{"formula": "As₄Ba₃Pd", "sg": "Immm, no. 71", "xc": "PBEsol", "bulk modulus [GPa]": 50}